DFT results

1. NiCu5Al6 [Cmmm, #65]: DFT-r2SCAN 400–700 nm absorption cross section per volume of a sphere in water in the small-particle limit 10 μm²/μm³, 700–1350 nm absorption cross section per volume of a sphere in water in the small-particle limit 3.4 μm²/μm³